DFT (PBEsol) predicts that rhombohedral LuSbO3 (R3m, rhombohedral) has a static permittivity of 9.

r2SCAN meta-GGA gives orthorhombic HfZrCo2Zn (Imm2, orthorhombic) (uniaxially strained by +1.5% along [010]) a density of states within about 0.2 eV of the Fermi level of 0.853 states/eV per atom, an energy relative to the unstrained cell of 2.214 meV/atom and a uniaxial stress, positive in tension of 2.907 GPa.

r2SCAN meta-GGA gives orthorhombic RbK2H3 (Immm, orthorhombic) a volume of 25 Å³/atom.

MACE-MPA-0+D3(BJ) (machine-learned potential) gives CsLiCdS2 (I-4m2) a lowest optical phonon at the zone centre (negative if imaginary) of 49.62 cm⁻¹.